DFT results

We ran RPBE//r²SCAN+rVV10 on an inhibitor layer of HCOOH (bound by HCOOH → CHO2* + ½ H2) on bare W(110) surface (1.48 nm² surface unit cell) (remark: r2SCAN+rVV10 missed its lab check on layers' densities and losses; its electronic state is in doubt; the full layer is bonded otherwise than a lone molecule) and found that its saturation coverage θ_sat (filled until no sites remain or further molecules gain over 1.8 eV less than the first) is 7.4 molecules per nm².
We ran optB88-vdW//r²SCAN+rVV10 on an inhibitor layer of iodoethane (bound by EtI → C2H4* + I* + ½ H2) on bare Ru(0001) surface (1.57 nm² surface unit cell) (remark: r2SCAN+rVV10 missed its lab check on layers' densities and losses; the first product reacted further) and found that its saturation coverage θ_sat (filled until no sites remain or further molecules gain over 1.9 eV less than the first) is 2.5 molecules per nm².
When an inhibitor layer of (3-aminopropyl)triethoxysilane (bound by APTES + OH* → SiC9H22NO3* + H2O) on amorphous Al2O3 with 7.2 OH per 100 Å² of surface (1.11 nm² surface unit cell) is calculated with rev-vdW-DF2//r²SCAN+rVV10 (remark: r2SCAN+rVV10 missed its lab check on layers' densities and losses; another form of the layer is likelier; one patch of a glass that a learned potential made; some protons have moved; the full layer is unfavourable at 200 °C and 100 Pa; the slab has a lower form), the saturation coverage θ_sat (filled until no sites remain or further molecules gain over 0.8 eV less than the first) is 2.7 molecules per nm².
When an inhibitor layer of pyrrole (bound by pyrrole + OH* → C4H4N* + H2O) on amorphous SiO2 with 4.1 OH per nm² (1.45 nm² cell) is calculated with optB88-vdW//r²SCAN+rVV10 (remark: r2SCAN+rVV10 missed its lab check on layers' densities and losses; one patch of a glass that a learned potential made; the full layer is unfavourable at 200 °C and 100 Pa; the slab has a lower form; this layer may not form), the saturation coverage θ_sat (filled until no sites remain or further molecules gain over 0.6 eV less than the first) is 2.8 molecules per nm².
When an inhibitor layer of phenol (bound by phenol → C6H5O* + ½ H2) on bare Mo(110) surface (1.54 nm² surface unit cell) is calculated with RPBE//r²SCAN+rVV10 (remark: r2SCAN+rVV10 missed its lab check on layers' densities and losses), the saturation coverage θ_sat (filled until no sites remain or further molecules gain over 2.0 eV less than the first) is 3.3 molecules per nm².